[r²SCAN] baddeleyite-type hafnium oxide, In–vacancy defect pair (In(Hf)–V(O)), O site (3 × Hf, 2.04–2.14 Å), q = -3 (remark: such values missed their lab check, which had only other elements; the frozen core may make Hf's shifts 10 to 20% too large): initial-state Hf 4f binding-energy shift from the perfect crystal (one atom 2.8 Å from the defect's centre) = -0.60 eV, initial-state Hf 4f binding-energy shift from the perfect crystal (one atom 2.9 Å from the defect's centre) = -1.18 eV, initial-state Hf 4f binding-energy shift from the perfect crystal (one atom 3.9 Å from the defect's centre) = -0.80 eV, initial-state Hf 4f binding-energy shift from the perfect crystal (one atom 4.1 Å from the defect's centre) = -0.81 eV, initial-state Hf 4f binding-energy shift from the perfect crystal (one atom 4.3 Å from the defect's centre) = -0.62 eV